amorphous In-Ga oxide (In:Ga = 1:2), O atom (neighbours Ga at 1.90 Å (which has 4 O), Ga at 1.95 Å (4 O), Ga at 2.16 Å (5 O), In at 2.29 Å (6 O); 2.85 Å from the defect) at an O vacancy holding one H (charge -1; as H on metal; the missing O was bonded to 1 In and 2 Ga; nearest metals Ga at 1.5 Å, In at 1.6 Å, Ga at 2.3 Å, Ga at 3.3 Å and In at 3.4 Å) / LAK on r2SCAN geometries (remark: such values missed their lab check; a learned potential made the glass; metals trap two of the electrons, and in HSE06 such forms are almost never as stable as charge +1) / quadrupole coupling C_Q of ¹⁷O: -2.68 MHz / field-gradient asymmetry η: 0.38
phosphosilicate glass with one P to eight Si (modelled as Si32P4O74), reaction P=O + H2 → P(H)-OH of one molecule with one P=O bond, at one 1.45 Å bond picked as typical, with the attacked P bonded to O at 1.45, O at 1.55, O at 1.58 and O at 1.58 Å, and the double bond's O to 1 P / r2SCAN+rVV10 (remark: not checked against measurements; the glass is a bond-switching model) / energy of the molecule beside the bond before it reacts (relative to the free gas and the empty glass): -0.13 eV
the reaction ScCp3* → ScCp2* + (Cp)* on Al/Sc-terminated Al3Sc(111) precovered with 2.5 CH3CH(CH2)CH3 per nm², 2.03 nm² cell / r2SCAN+rVV10//rev-vdW-DF2 (remark: the same calculation in rev-vdW-DF2 missed its lab check on clean surfaces' barriers; the barrier may be too high, as the path starts above the reactants' lowest state; only an estimate, as no saddle converged) / activation barrier from the adsorbed reactant: 0.67 eV
rutile cell of 12 TiO2 formula units in which 2 Zn and 4 Ta occupy Ti sites, lowest arrangement found, stress-free, space group Cmmm, the ideal rutile cell's axes a ≤ b, single domain at 0 K and fixed strain / GGA-PBEsol (remark: the same calculation in r2SCAN+rVV10 missed its lab check; undoped rutile TiO2 comes out much too soft) / lowest principal static permittivity: 108 / middle principal static permittivity: 184 / highest principal static permittivity: 195
*CHCHCCHCH → *CHCHCCHC + *H over Ir(100) / RPBE//rev-vdW-DF2 / activation barrier from the adsorbed reactant: 1.24 eV
reaction ZrI* → Zr* + I* on Si-terminated ZrSi2(021) (axes c < a < b) / RPBE//rev-vdW-DF2 / activation barrier from the adsorbed reactant: 1.35 eV
the reaction Mo((CH3)3CN)2(N(CH3)2)2* → Mo((CH3)3CN)2(CH3NCH2)(N(CH3)2)* + H* on Mo(321) precovered with 9.0 NH per nm², 1.67 nm² cell / harmonic transition-state theory on rev-vdW-DF2 (remark: this method missed its lab check on clean surfaces' barriers; the layer rearranges into a higher form than its reference, and a lower one may exist; it may split as it lands; the search may have missed a lower arrangement of the layer; may be too fast, as any rise to the separated fragments isn't counted) / log10 of the forward rate constant in s⁻¹ (200 °C): 8.5 / log10 of the forward rate constant in s⁻¹ (300 °C): 9.6 / log10 of the forward rate constant in s⁻¹ (400 °C): 10.3
shorted metal/AlN/metal structure ((0001)-oriented wurtzite film, Ru(0001) electrodes), 8 cation planes thick, hcp Ru strained to fit the film, abrupt single-domain model, with 1 N added for each outermost cation at its top interface, polarized toward the top interface / RPBE on r2SCAN+rVV10 geometries (remark: not checked against measurements; sensitive to the k-mesh in the reference capacitor) / shift of the top interface's electron barrier from the stoichiometric interface's: 0.00 eV